First-principles data

Formula	Space group	System	Theory	Remark	Result
gas-phase dissociation Sn(CH2SiMe3)Cl3⁻ → Sn(CH2SiMe3)Cl2⁻ + Cl	-	-	ωB97M-V//ωB97X-D3(BJ)	not checked against measurements	dissociation energy at 0 K 2.36 eV
Mg-doped anatase TiO2 with 1 Mg on the Ti sublattice and 2 H at interstitial sites per 8 f.u.	-	lowest in energy of the arrangements tried, cell shape and volume relaxed, space group P1	HSE06 on r²SCAN+rVV10 geometries	not checked against measurements	calculated band gap 3.6 eV
aqueous conversion of [TiO(C2H4O2)(H2O)4]²⁺ (distorted octahedral, singlet, ligand bound by 1 carboxyl O, protonated at carboxyl O) to [TiO(C2H4O2)(H2O)5]²⁺ (pentagonal bipyramidal, singlet, ligand bound by 1 carboxyl O, protonated at carboxyl O)	-	balanced by liquid water; ligand, in any protonation state: acetate	LC-ωPBE-D3(BJ)/SMD//B3LYP-D4 with no outer waters	not checked against measurements	standard Gibbs energy change at 25 °C 38.3 kJ/mol
gas-phase dissociative electron attachment e⁻ + C7F8 → C7F7 (SMILES F[C](F)c1c(F)c(F)c(F)c(F)c1F) + F⁻	-	parent molecule: octafluorotoluene	r²SCAN-D4//ωB97X-D3(BJ)	not checked against measurements	thermochemical threshold energy at 0 K 1.54 eV
Si(100)-(2×1):H with one H bonded to each Si of every dimer	-	band of the umbrella of CH3 bonded to C (3 modes per cell) at the reacting site after the step Si-H* + Hf(NEtMe)4 → Si-Hf(NEtMe)3* + HNEtMe, computational cell 1.2 nm² in area	DFT (PBEsol)	not checked against measurements; the product may have lower forms	infrared intensity (per cell, field normal to the surface) 9.7 km/mol
gaseous InOI	-	name: iodooxoindium	ωB97X-D3(BJ)	-	In-O distance 1.824 Å; In-I distance 2.549 Å; I-In-O angle 180 degrees
wurtzite AlN	P63mc	Be on Al's site next to a vacancy of Al, net spin 1 μB at charge -1 and 0 μB at charge -2	DD-r²SCAN	the spin is unsure; may be a broken-symmetry spin state; the pair isn't bound at some charges; such values missed their lab check	vertical emission energy if radiative (electron capture at charge -1) 3.05 eV; vertical photoionization energy (electron release from charge -2) 4.58 eV; vertical emission energy if radiative (hole capture at charge -2) 2.06 eV; vertical photoionization energy (hole release from charge -1) 3.60 eV
isolated O⁰–Bi⁰ atom pair	-	most stable electronic state found, E = 0 for the dissociated atoms	scalar-relativistic MP2	not checked against measurements	interaction energy (0.7 Å apart) 351.5 eV; interaction energy (0.8 Å apart) 213.9 eV
Ni_2 cluster on the clean MgO(100) surface	-	not reacted with the substrate	r²SCAN+rVV10	this method missed its lab check	energy of the heaped or upright form less the flat-lying form 0.50 eV
amorphous HfO2 capacitor with TaN(001) electrodes and 4.8 excess O atoms per nm²	-	Hf atom (bonded to 6 O at 2.01 to 2.19 Å; 2.0 Å from the defect's centre; 5.0 Å into the amorphous HfO2 from the electrode's outer plane) at an O vacancy (3.8 Å into the amorphous HfO2 from the electrode's outer plane) in a stack	r2SCAN meta-GGA	one small model of the interface; the stack has a lower, rebuilt form	Bader charge of Hf (ground state) 2.69 e
scission of the Si-N bond of SiF3-NH2 (a Si3N4 model cluster) by HF2⁻ in aqueous solution	-	microsolvated by 3 extra waters, 1 mol/L etchant, associative route	DLPNO-CCSD(T)/CBS//B3LYP-D4 plus ωB97M-V/SMD solvation	this method missed its lab check; the change with temperature is unreliable; another path, with a much lower barrier, may be taken instead; ωB97M-V's Si-N barriers are far below those from measured etch rates	log10 of the Eyring rate per bond in s⁻¹ (80 °C, 1 mol/L of etchant) 6.5
amorphous InGaZnO4 of low density (5.24 g/cm³)	-	O atom (bonded to 2 In and 2 Zn at 2.09 to 2.18 Å), defect-free, quenched sample 4	LAK on r²SCAN geometries	such values missed their lab check; a learned potential made the glass	quadrupole coupling C_Q of ¹⁷O 3.08 MHz
Al(CH3)3 adsorbed on the Mo(110) surface precovered with 7.1 × 10^14 F atoms/cm²	-	slab area 1.12 × 10⁻¹⁴ cm² per cell	rev-vdW-DF2	the layer rearranges into a higher form than its reference, and a lower one may exist	work function change on adsorption -0.84 eV; highest harmonic wavenumber of the adsorbate 3021 cm-1
the CsCl-type NiAl(110) / 12.1 C atoms per nm² / CsCl-type NiAl(110) junction	-	listed from the bottom up, close-packed rows parallel	LAK + Landauer transport	the same calculation in r2SCAN missed its lab check on sharp joins of pure metals; an idealized interface	specific resistance 1.44 fΩ m²; mean electron reflection probability 59.7 %; Landauer conductance per area 0.4132 ×10¹⁵ S/m²
the gas-phase dissociation SbMe2(SMe) → SbMe2 + SMe	-	-	CCSD(T)//ωB97X-D3(BJ)	not checked against measurements	bond dissociation energy at 0 K 2.54 eV
amorphous indium-zinc oxide (1:3 In:Zn)	-	O atom (bonded to 1 In and 3 Zn; 2.87 Å from the defect) at an O vacancy (charge +2; the missing O was bonded to 1 In and 3 Zn; nearest metals In at 2.1 Å, Zn at 2.3 Å, Zn at 2.7 Å, Zn at 3.1 Å and Zn at 3.2 Å)	HSE06 on r²SCAN geometries	such values missed their lab check; a learned potential made the glass	quadrupole coupling C_Q of ¹⁷O 4.67 MHz